## conversion of adsorbed CH3C(C)CC(CH)CH2 and adsorbed oxygen into adsorbed CH2C(C)CC(CH)CH2 and adsorbed OH on Ru(10-15)
rev-vdW-DF2 results
dTS(C-H), breaking bond: 1.44 Å
r(H···O) of the newly forming bond in the transition structure: 1.33 Å
magnitude of the imaginary frequency at the transition state in the rigid-slab approximation: 1563 cm-1
transition-state net Bader charge of the adsorbate: -2.08 e
ΔE_ZPE‡ for the forward reaction: -0.16 eV

## reaction Mo((CH3)3CN)2(N(CH3)2)2* + O* → Mo(CH3C(CH2)(CH3)N)((CH3)3CN)(N(CH3)2)2* + OH* on Mo(110) precovered with 9.1 O per nm², cell cross-section 1.75 nm^2
rev-vdW-DF2 results
dTS(C-H), breaking bond: 1.46 Å
r(H···O) of the newly forming bond in the transition structure: 1.22 Å
magnitude of the imaginary frequency at the transition state in the rigid-slab approximation: 1312 cm-1
transition-state net Bader charge of the adsorbate: -1.64 e
ΔE_ZPE‡ for the forward reaction: -0.14 eV